Compound, Space group, Functional, "Calculated gap between filled and empty bands at the mesh's k-points, which can be wider than the band gap (0 if under 0.1 eV) [eV]"
Ni1 O12 Sn3 Sr5, P31m, DFT-r2SCAN, 1.75
Fe4 Si7 V4, I4/mmm, DFT-PBE, 0.00